r²SCAN+rVV10 predicts that gallium germanium telluride in R-3m has a volume of 27.7 Å^3/atom.

derived from Berry phases for the Born charges (r²SCAN+U+rVV10) gives MgMo2O4 in Fd-3m a largest principal value of Z*(Mo) of 4.19 e.

r²SCAN predicts that Ga3VO7 in R3m has an E_f of -2.20 eV per atom.

r²SCAN+rVV10 predicts that Ge4Se3S in Pmn2_1 has a volume of 22.3 Å^3/atom.

r²SCAN with independent particles and HSE06's gap, where absorption reaches 1 per μm predicts that Ca2Sn3O8 in C2/m (remark: by direct transitions alone, 0.39 eV above the indirect gap) has a photon energy at which the absorption coefficient reaches 1 μm⁻¹ of 4.76 eV.

r²SCANh gives AgCuHgGeTe4 in I-4 an E_f of -0.18 eV per atom.

r²SCAN gives PrY3Zn2 in P2_1/m a ⟨ε2^inter⟩ (λ = 800–2500 nm) of 41.3, a spectrally averaged (700–1350 nm) volume-normalised absorption of a small nanosphere in water of 4.7 μm² per μm³ and a spectrally averaged (400–700 nm) volume-normalised absorption of a small nanosphere in water of 18.4 μm² per μm³.

r²SCAN predicts that tellurium trioxide(10-10) in R-3c has a surface energy σ of 1.43 J/m².